Computed values

When B8 BaO (-2.4% biaxial strain in (11-20), no Poisson relaxation) is calculated with DFT (PBEsol), the strong-absorption onset (α = 10 μm⁻¹) is 3.727 eV, the reflectance at 589 nm is 16.48 %, the n(589 nm) is 2.367, the k (589 nm) is 0.000, the n(193 nm) is 2.429 and the k (193 nm) is 1.032. In experiments on unstrained BaO (rock-salt, Fm-3m), the refractive index is 1.98 (at 589 nm).
When MgNbOsAl (F-43m) is calculated with DFT (PBEsol), the theoretical density is 9.050 g cm⁻³, the mean nearest-neighbor separation is 2.711 angstrom, the lattice parameter a is 6.261 angstrom and the ⟨d<sub>NN</sub>⟩ (Os site, 8-fold coordination) is 2.711 angstrom.
We ran revPBE0 on cubic C<sub>4</sub>H<sub>12</sub>Br<sub>4</sub>FeAs (F-43m) (remark: doubtful: the step to a band edge, which was taken from another method's bands, may not hold here) and found that its theoretical bandgap is 3.98 eV.
When Nb2Mo3Se10 (Cm) (at 2 GPa) is calculated with rVV10 (remark: doubtful: the average over energy may be far from the value at the Fermi level itself, and can even change the other way), the electronic density of states near the Fermi level (within about 0.4 eV) is 0.334 states/eV per atom.